DFT results

At the PBEsol level, Ag2HgGeS2Te2 [No. 39] (remark: doubtful: the gap is so narrow that the bands may be crossed or inverted) shows a calculated VBM–CBM gap of 0.0 eV. According to r2SCAN, WAs [No. 62] (+1% biaxial strain in the (001) plane) has a first-shell W bond distance (max.) of 2.802 Å and an ε_zz (z normal to the (001) plane) of -0.824 %. According to HSE06, Ba4Ir2AuZn [No. 187] has a calculated VBM–CBM gap of 0.0 eV. According to r2SCAN+D3(BJ), Zr2Pt3SSe9 [Cm] has a formation energy of -0.9 eV atom⁻¹.